Relaxed structures from a DFT study of Sc on Al's site at the threading edge (a-type) dislocation in AlN (P63mc)

They can include metastable forms and reference structures, such as a clean host or a free molecule. Learned potentials proposed many of the starting structures, and made any amorphous part.

The defect in the dipole's cell (Al339N340Sc, charge +2), relaxed in r2SCAN:
680
Lattice="26.4386 0 -0.0002 1.6211 26.9622 -0.0001 0 0 9.9566" pbc="T T T"
Al 20.165 21.98 0.026
N 8.983 9.066 1.832
N 22.194 16.208 1.848
N 20.906 19.076 1.822
N 23.492 19.061 1.83
N 18.915 0.203 1.9
N 22.185 0.173 1.898
N 25.487 0.271 1.896
N 2.371 0.426 1.895
N 15.609 0.357 1.9
N 12.289 0.548 1.9
N 5.695 0.59 1.898
N 8.992 0.653 1.901
N 20.565 2.83 1.893
N 23.806 2.842 1.893
N 0.643 2.943 1.894
N 17.319 2.905 1.896
N 3.96 3.105 1.897
N 14.024 3.068 1.9
N 7.321 3.303 1.902
N 10.673 3.284 1.903
N 19.002 5.52 1.891
N 22.187 5.484 1.888
N 25.381 5.528 1.89
N 15.795 5.636 1.897
N 2.172 5.654 1.896
N 12.516 5.847 1.908
N 5.47 5.869 1.907
N 8.98 6.262 1.931
N 20.655 8.185 1.88
N 23.728 8.184 1.879
N 17.605 8.282 1.881
N 26.787 8.282 1.88
N 3.35 8.472 1.878
N 14.612 8.465 1.88
N 11.74 8.741 1.858
N 6.221 8.76 1.855
N 19.207 10.948 1.873
N 22.192 10.875 1.871
N 25.181 10.94 1.871
N 1.688 11.134 1.874
N 16.267 11.14 1.877
N 4.592 11.384 1.87
N 13.364 11.378 1.873
N 7.487 11.631 1.86
N 10.476 11.627 1.861
N 20.717 13.596 1.864
N 23.669 13.586 1.862
N 17.808 13.813 1.875
N 26.583 13.794 1.871
N 3.052 14.039 1.873
N 14.9 14.046 1.876
N 5.983 14.248 1.869
N 11.975 14.249 1.871
N 8.98 14.32 1.868
N 25.057 16.429 1.864
N 19.333 16.461 1.871
N 1.509 16.699 1.874
N 16.439 16.719 1.879
N 4.458 16.891 1.873
N 13.493 16.9 1.876
N 7.464 16.992 1.873
N 10.491 16.994 1.874
N 26.289 19.348 1.87
N 18.088 19.377 1.88
N 2.832 19.52 1.876
N 15.107 19.544 1.882
N 5.888 19.635 1.878
N 12.059 19.648 1.881
N 8.975 19.679 1.88
N 20.239 21.906 1.878
N 24.091 21.878 1.869
N 16.988 22.099 1.902
N 27.356 22.052 1.895
N 4.163 22.212 1.889
N 7.375 22.307 1.888
N 10.57 22.322 1.889
N 13.766 22.252 1.893
N 22.164 24.442 1.908
N 18.812 24.616 1.905
N 25.519 24.564 1.9
N 2.408 24.724 1.894
N 15.498 24.802 1.899
N 5.707 24.877 1.893
N 12.225 24.934 1.896
N 8.973 24.959 1.894
Sc 22.193 20.797 2.276
Al 18.932 2.015 2.474
Al 22.186 1.984 2.473
Al 25.461 2.068 2.474
Al 2.328 2.217 2.475
Al 15.646 2.158 2.476
Al 5.664 2.389 2.476
Al 12.322 2.351 2.478
Al 8.993 2.464 2.478
Al 20.588 4.629 2.474
Al 23.791 4.64 2.474
Al 0.579 4.734 2.476
Al 17.379 4.703 2.477
Al 3.85 4.889 2.481
Al 14.128 4.858 2.482
Al 7.208 5.086 2.501
Al 10.793 5.064 2.507
Al 19.101 7.315 2.477
Al 22.191 7.278 2.476
Al 25.286 7.322 2.477
Al 1.917 7.442 2.479
Al 16.044 7.429 2.48
Al 4.912 7.629 2.479
Al 13.054 7.614 2.48
Al 7.728 7.915 2.478
Al 10.226 7.901 2.478
Al 20.68 9.973 2.475
Al 23.704 9.971 2.475
Al 17.682 10.077 2.478
Al 26.709 10.075 2.476
Al 3.222 10.273 2.476
Al 14.737 10.269 2.477
Al 6.12 10.541 2.475
Al 11.838 10.528 2.476
Al 8.98 10.773 2.48
Al 22.191 12.647 2.473
Al 19.208 12.728 2.475
Al 25.179 12.718 2.473
Al 1.671 12.929 2.473
Al 16.284 12.939 2.475
Al 4.58 13.176 2.473
Al 13.376 13.173 2.475
Al 7.497 13.387 2.477
Al 10.461 13.385 2.478
Al 23.682 15.338 2.473
Al 20.701 15.351 2.475
Al 17.809 15.601 2.476
Al 26.582 15.578 2.472
Al 3.044 15.833 2.472
Al 14.908 15.842 2.476
Al 5.987 16.026 2.474
Al 11.967 16.027 2.476
Al 8.978 16.094 2.475
Al 22.193 17.923 2.466
Al 19.414 18.235 2.475
Al 24.976 18.196 2.468
Al 1.408 18.49 2.471
Al 16.532 18.511 2.478
Al 4.395 18.676 2.472
Al 13.549 18.686 2.475
Al 7.443 18.774 2.472
Al 10.507 18.777 2.473
Al 18.555 21.135 2.47
Al 25.777 21.103 2.451
Al 2.594 21.297 2.466
Al 15.323 21.324 2.473
Al 5.797 21.418 2.469
Al 12.143 21.433 2.472
Al 8.974 21.464 2.471
Al 20.436 23.691 2.47
Al 23.894 23.657 2.46
Al 27.229 23.841 2.467
Al 17.104 23.895 2.474
Al 4.094 23.999 2.47
Al 13.827 24.044 2.473
Al 7.356 24.096 2.471
Al 10.59 24.113 2.473
Al 22.168 26.286 2.47
Al 18.853 26.422 2.476
Al 25.479 26.365 2.473
Al 2.363 26.516 2.472
Al 15.534 26.603 2.474
Al 5.682 26.67 2.472
Al 12.241 26.734 2.474
Al 8.973 26.758 2.473
N 7.713 7.84 4.341
N 10.243 7.828 4.342
N 8.98 10.739 4.336
N 20.693 15.337 4.35
N 23.687 15.325 4.347
N 22.189 17.901 4.32
N 24.962 18.192 4.343
N 18.928 2.034 4.385
N 22.187 2.003 4.383
N 25.463 2.091 4.383
N 2.333 2.249 4.385
N 15.64 2.182 4.388
N 5.673 2.425 4.391
N 12.311 2.384 4.393
N 8.993 2.493 4.393
N 20.588 4.642 4.378
N 17.378 4.718 4.382
N 23.792 4.655 4.378
N 0.579 4.753 4.38
N 3.854 4.917 4.387
N 14.122 4.882 4.389
N 7.241 5.132 4.398
N 10.751 5.116 4.399
N 19.102 7.315 4.37
N 22.191 7.281 4.369
N 25.285 7.324 4.368
N 1.912 7.437 4.367
N 16.048 7.421 4.369
N 4.902 7.608 4.361
N 13.064 7.591 4.364
N 20.677 9.966 4.363
N 23.707 9.965 4.362
N 17.673 10.062 4.365
N 26.718 10.062 4.363
N 14.727 10.245 4.367
N 3.232 10.251 4.364
N 6.128 10.511 4.356
N 11.83 10.497 4.358
N 22.19 12.639 4.357
N 19.195 12.713 4.36
N 25.191 12.705 4.357
N 1.686 12.909 4.362
N 16.27 12.918 4.366
N 13.361 13.148 4.364
N 4.595 13.152 4.361
N 7.506 13.365 4.353
N 10.453 13.362 4.354
N 17.806 15.59 4.364
N 26.587 15.565 4.358
N 3.051 15.815 4.363
N 14.902 15.823 4.367
N 5.993 16.011 4.361
N 11.961 16.012 4.363
N 8.978 16.081 4.36
N 19.436 18.238 4.355
N 1.394 18.479 4.364
N 16.55 18.501 4.371
N 4.389 18.67 4.368
N 13.557 18.679 4.372
N 7.442 18.771 4.368
N 10.51 18.774 4.369
N 18.614 21.131 4.407
N 25.72 21.09 4.399
N 2.571 21.304 4.384
N 15.349 21.328 4.389
N 5.789 21.429 4.378
N 12.153 21.441 4.38
N 8.976 21.474 4.377
N 20.468 23.686 4.396
N 23.851 23.658 4.391
N 17.115 23.91 4.39
N 27.217 23.86 4.385
N 4.091 24.022 4.383
N 7.357 24.117 4.381
N 10.593 24.131 4.382
N 13.832 24.062 4.386
N 22.165 26.307 4.388
N 18.855 26.434 4.392
N 25.473 26.378 4.388
N 2.363 26.544 4.385
N 15.531 26.628 4.39
N 5.687 26.702 4.385
N 8.976 26.785 4.386
N 12.24 26.76 4.388
N 22.206 20.716 4.528
Al 12.534 5.844 4.945
Al 5.448 5.866 4.943
Al 8.98 6.272 4.869
Al 18.913 0.233 4.963
Al 22.188 0.204 4.962
Al 25.488 0.297 4.962
Al 15.606 0.38 4.964
Al 2.372 0.455 4.962
Al 5.696 0.612 4.961
Al 12.285 0.569 4.962
Al 8.99 0.669 4.961
Al 17.32 2.926 4.962
Al 20.567 2.851 4.961
Al 23.808 2.865 4.96
Al 0.641 2.966 4.96
Al 3.956 3.127 4.96
Al 14.026 3.087 4.961
Al 7.321 3.321 4.955
Al 10.67 3.304 4.956
Al 19.009 5.53 4.96
Al 22.188 5.496 4.96
Al 25.376 5.54 4.958
Al 15.809 5.643 4.958
Al 2.157 5.663 4.956
Al 20.657 8.183 4.962
Al 23.727 8.183 4.961
Al 17.61 8.275 4.963
Al 26.782 8.277 4.962
Al 3.34 8.462 4.963
Al 14.622 8.453 4.965
Al 6.22 8.744 4.96
Al 11.742 8.726 4.962
Al 8.982 9.029 4.964
Al 19.201 10.934 4.965
Al 22.192 10.864 4.964
Al 25.187 10.928 4.963
Al 1.696 11.117 4.962
Al 16.26 11.122 4.964
Al 4.6 11.367 4.963
Al 13.357 11.36 4.964
Al 7.495 11.613 4.965
Al 10.467 11.609 4.966
Al 20.71 13.578 4.966
Al 23.676 13.568 4.965
Al 17.795 13.792 4.964
Al 26.596 13.774 4.962
Al 3.068 14.019 4.962
Al 14.885 14.024 4.964
Al 5.995 14.233 4.963
Al 11.962 14.233 4.965
Al 8.979 14.31 4.963
Al 22.194 16.188 4.962
Al 19.335 16.443 4.965
Al 25.058 16.41 4.962
Al 1.517 16.678 4.963
Al 16.431 16.696 4.968
Al 4.466 16.877 4.965
Al 13.485 16.885 4.967
Al 7.466 16.985 4.964
Al 10.488 16.987 4.965
Al 23.455 19.04 4.968
Al 20.958 19.073 4.987
Al 26.272 19.326 4.963
Al 18.107 19.354 4.972
Al 2.824 19.514 4.966
Al 15.115 19.534 4.971
Al 5.886 19.635 4.965
Al 12.061 19.646 4.967
Al 8.975 19.681 4.965
Al 20.328 21.916 5.035
Al 23.973 21.874 5.006
Al 17.006 22.119 4.975
Al 27.334 22.074 4.967
Al 4.157 22.23 4.964
Al 7.374 22.321 4.963
Al 10.571 22.334 4.964
Al 13.77 22.264 4.967
Al 22.167 24.494 4.964
Al 18.815 24.63 4.97
Al 25.512 24.576 4.965
Al 2.408 24.751 4.963
Al 15.495 24.824 4.966
Al 5.709 24.901 4.962
Al 8.974 24.977 4.962
Al 12.223 24.952 4.964
N 11.74 8.741 6.836
N 6.221 8.76 6.834
N 8.983 9.066 6.811
N 22.192 10.876 6.849
N 25.181 10.941 6.849
N 4.592 11.384 6.849
N 7.487 11.631 6.838
N 10.476 11.627 6.839
N 20.719 13.599 6.842
N 23.668 13.588 6.84
N 26.581 13.797 6.849
N 5.982 14.249 6.847
N 11.975 14.249 6.849
N 8.98 14.321 6.846
N 22.195 16.214 6.818
N 25.051 16.437 6.841
N 19.343 16.473 6.849
N 23.479 19.1 6.831
N 26.287 19.344 6.843
N 18.915 0.205 6.878
N 22.184 0.175 6.876
N 25.482 0.264 6.875
N 2.369 0.424 6.874
N 15.612 0.352 6.878
N 12.29 0.546 6.879
N 5.695 0.589 6.876
N 8.992 0.653 6.879
N 20.566 2.83 6.872
N 23.806 2.842 6.871
N 0.642 2.941 6.873
N 17.319 2.905 6.875
N 3.959 3.104 6.876
N 14.025 3.067 6.878
N 7.321 3.302 6.881
N 10.673 3.284 6.882
N 19.002 5.521 6.869
N 22.187 5.484 6.866
N 25.381 5.528 6.868
N 15.795 5.636 6.876
N 2.172 5.653 6.875
N 12.516 5.847 6.886
N 5.47 5.868 6.885
N 8.98 6.262 6.909
N 20.655 8.185 6.858
N 23.728 8.184 6.858
N 17.605 8.283 6.86
N 26.787 8.282 6.858
N 3.35 8.472 6.856
N 14.613 8.465 6.858
N 19.208 10.95 6.851
N 1.688 11.134 6.853
N 16.267 11.142 6.855
N 13.365 11.378 6.851
N 17.811 13.818 6.853
N 3.052 14.04 6.851
N 14.901 14.047 6.854
N 1.507 16.7 6.852
N 16.442 16.721 6.857
N 4.457 16.891 6.851
N 13.495 16.901 6.855
N 7.464 16.992 6.851
N 10.492 16.994 6.853
N 20.941 19.141 6.855
N 18.098 19.376 6.854
N 2.83 19.52 6.854
N 15.112 19.543 6.86
N 5.887 19.635 6.856
N 12.061 19.647 6.859
N 8.976 19.679 6.858
N 23.958 21.828 6.903
N 20.359 21.863 6.915
N 27.335 22.049 6.871
N 17.01 22.096 6.878
N 4.158 22.211 6.867
N 7.375 22.306 6.866
N 10.571 22.321 6.867
N 13.771 22.251 6.871
N 22.163 24.462 6.883
N 25.5 24.54 6.878
N 18.827 24.598 6.883
N 2.402 24.719 6.873
N 15.503 24.798 6.878
N 5.706 24.876 6.871
N 12.226 24.933 6.874
N 8.974 24.959 6.872
Al 26.578 15.582 7.45
Al 22.199 17.921 7.448
Al 24.973 18.203 7.446
Al 4.394 18.676 7.45
Al 22.268 20.664 7.359
Al 18.59 21.129 7.427
Al 25.757 21.088 7.427
Al 2.587 21.296 7.442
Al 15.333 21.323 7.447
Al 5.795 21.418 7.447
Al 12.146 21.432 7.449
Al 8.975 21.464 7.449
Al 23.852 23.645 7.446
Al 20.467 23.674 7.445
Al 27.221 23.837 7.447
Al 17.113 23.891 7.45
Al 4.092 23.998 7.448
Al 7.356 24.096 7.449
Al 18.858 26.413 7.448
Al 25.472 26.353 7.448
Al 18.932 2.016 7.452
Al 22.187 1.984 7.451
Al 25.459 2.064 7.452
Al 2.327 2.216 7.453
Al 15.647 2.156 7.453
Al 5.663 2.389 7.454
Al 12.322 2.35 7.455
Al 8.993 2.463 7.456
Al 20.588 4.629 7.453
Al 23.791 4.64 7.453
Al 0.579 4.732 7.455
Al 17.379 4.703 7.455
Al 3.85 4.888 7.459
Al 14.128 4.857 7.46
Al 7.208 5.085 7.479
Al 10.793 5.064 7.485
Al 19.101 7.316 7.456
Al 22.191 7.278 7.454
Al 25.286 7.322 7.455
Al 1.916 7.442 7.457
Al 16.044 7.43 7.458
Al 4.912 7.629 7.457
Al 13.055 7.613 7.458
Al 7.728 7.915 7.456
Al 10.226 7.901 7.456
Al 20.681 9.973 7.454
Al 23.704 9.972 7.453
Al 17.682 10.077 7.456
Al 26.709 10.075 7.454
Al 3.222 10.273 7.454
Al 14.738 10.27 7.455
Al 6.12 10.541 7.453
Al 11.838 10.528 7.454
Al 8.98 10.773 7.458
Al 22.191 12.648 7.451
Al 19.209 12.73 7.453
Al 25.179 12.719 7.451
Al 1.67 12.931 7.451
Al 16.286 12.941 7.453
Al 4.58 13.176 7.451
Al 13.376 13.174 7.453
Al 7.497 13.388 7.455
Al 10.461 13.385 7.456
Al 23.68 15.34 7.451
Al 20.705 15.354 7.453
Al 17.816 15.608 7.453
Al 3.043 15.833 7.451
Al 14.91 15.843 7.454
Al 5.987 16.026 7.452
Al 11.968 16.027 7.454
Al 8.978 16.094 7.453
Al 19.43 18.249 7.451
Al 1.406 18.489 7.45
Al 16.541 18.513 7.456
Al 13.552 18.687 7.453
Al 7.443 18.774 7.45
Al 10.508 18.777 7.452
Al 13.83 24.042 7.451
Al 10.591 24.112 7.451
Al 22.167 26.291 7.451
Al 2.36 26.513 7.45
Al 15.536 26.601 7.452
Al 5.682 26.67 7.45
Al 12.241 26.734 7.452
Al 8.973 26.757 7.451
N 19.102 7.315 9.348
N 22.191 7.281 9.347
N 25.285 7.324 9.347
N 1.913 7.437 9.345
N 16.048 7.421 9.348
N 4.902 7.607 9.339
N 13.063 7.591 9.342
N 7.714 7.84 9.319
N 10.243 7.828 9.321
N 20.677 9.965 9.341
N 23.707 9.965 9.341
N 17.673 10.061 9.343
N 26.718 10.061 9.341
N 14.727 10.245 9.345
N 3.233 10.25 9.342
N 6.129 10.51 9.334
N 11.83 10.497 9.336
N 8.98 10.739 9.314
N 22.19 12.637 9.335
N 19.194 12.712 9.338
N 25.192 12.703 9.335
N 1.687 12.909 9.34
N 16.27 12.918 9.343
N 13.361 13.148 9.342
N 4.596 13.151 9.339
N 7.506 13.365 9.331
N 10.453 13.361 9.332
N 20.692 15.334 9.329
N 23.69 15.32 9.325
N 17.805 15.589 9.341
N 26.588 15.563 9.336
N 3.052 15.814 9.341
N 14.901 15.822 9.345
N 5.994 16.01 9.339
N 11.96 16.011 9.341
N 8.978 16.081 9.338
N 22.198 17.874 9.289
N 19.423 18.235 9.324
N 24.976 18.186 9.315
N 1.4 18.478 9.343
N 16.545 18.5 9.35
N 4.392 18.67 9.346
N 13.554 18.678 9.349
N 7.443 18.771 9.346
N 10.509 18.773 9.347
N 18.928 2.035 9.364
N 22.187 2.003 9.362
N 25.463 2.092 9.361
N 2.333 2.249 9.363
N 15.639 2.185 9.365
N 5.673 2.425 9.369
N 12.311 2.385 9.371
N 8.993 2.494 9.372
N 20.588 4.642 9.357
N 17.378 4.719 9.36
N 23.792 4.655 9.356
N 0.579 4.753 9.358
N 3.854 4.917 9.365
N 14.121 4.883 9.367
N 7.241 5.133 9.376
N 10.751 5.117 9.377
N 22.339 20.66 9.431
N 18.569 21.128 9.363
N 25.753 21.085 9.357
N 2.577 21.304 9.359
N 15.338 21.329 9.363
N 5.791 21.429 9.356
N 12.15 21.441 9.357
N 8.975 21.474 9.355
N 20.448 23.714 9.37
N 23.854 23.667 9.367
N 17.109 23.913 9.37
N 27.218 23.861 9.364
N 4.092 24.023 9.361
N 7.358 24.118 9.36
N 10.592 24.132 9.36
N 13.83 24.063 9.364
N 22.164 26.305 9.372
N 18.85 26.446 9.365
N 25.474 26.38 9.363
N 2.364 26.545 9.362
N 15.529 26.631 9.367
N 5.687 26.702 9.364
N 8.976 26.785 9.364
N 12.239 26.761 9.366
Al 8.98 6.272 9.847
Al 18.912 0.234 9.941
Al 22.189 0.203 9.94
Al 25.489 0.298 9.939
Al 15.602 0.387 9.941
Al 2.373 0.455 9.94
Al 5.696 0.613 9.939
Al 12.284 0.571 9.94
Al 8.99 0.669 9.939
Al 17.32 2.927 9.94
Al 20.568 2.851 9.939
Al 23.808 2.865 9.939
Al 0.641 2.967 9.938
Al 3.956 3.128 9.938
Al 14.025 3.089 9.939
Al 7.32 3.321 9.934
Al 10.67 3.304 9.934
Al 19.009 5.53 9.938
Al 22.188 5.496 9.938
Al 25.376 5.54 9.937
Al 15.809 5.643 9.936
Al 2.157 5.663 9.934
Al 12.534 5.845 9.923
Al 5.448 5.866 9.922
Al 20.657 8.182 9.94
Al 23.727 8.183 9.939
Al 17.61 8.275 9.941
Al 26.783 8.277 9.94
Al 3.34 8.462 9.942
Al 14.622 8.453 9.943
Al 6.22 8.744 9.939
Al 11.742 8.726 9.94
Al 8.982 9.029 9.942
Al 19.201 10.933 9.943
Al 22.192 10.863 9.942
Al 25.187 10.926 9.941
Al 1.696 11.116 9.94
Al 16.259 11.121 9.942
Al 4.6 11.367 9.941
Al 13.357 11.36 9.942
Al 7.495 11.613 9.943
Al 10.467 11.609 9.944
Al 20.709 13.575 9.944
Al 23.677 13.565 9.943
Al 17.795 13.792 9.942
Al 26.597 13.773 9.939
Al 3.068 14.018 9.94
Al 14.885 14.024 9.943
Al 5.995 14.233 9.941
Al 11.961 14.233 9.943
Al 8.979 14.31 9.942
Al 22.196 16.176 9.948
Al 19.333 16.439 9.945
Al 25.061 16.407 9.941
Al 1.519 16.677 9.941
Al 16.43 16.695 9.946
Al 4.466 16.877 9.943
Al 13.484 16.885 9.945
Al 7.467 16.985 9.942
Al 10.487 16.987 9.943
Al 20.96 19.04 9.931
Al 23.464 19.027 9.927
Al 26.279 19.324 9.942
Al 2.827 19.514 9.944
Al 15.11 19.534 9.949
Al 5.887 19.635 9.943
Al 12.059 19.646 9.945
Al 8.975 19.681 9.943
Al 24.029 21.867 9.932
Al 27.344 22.073 9.944
Al 4.16 22.23 9.942
Al 7.375 22.321 9.941
Al 10.569 22.334 9.942
Al 13.764 22.265 9.945
Al 22.167 24.488 9.945
Al 25.514 24.581 9.942
Al 18.799 24.655 9.947
Al 2.409 24.752 9.941
Al 15.49 24.828 9.944
Al 5.709 24.901 9.941
Al 8.973 24.978 9.941
Al 12.221 24.953 9.942
Al 18.1 19.351 9.954
Al 16.978 22.122 9.952
